| Compound | Case | Method | Ionization potential [eV] |
|---|---|---|---|
| Bi2F12Zn | ultrathin sheet | BEEF-vdW | 10.91 |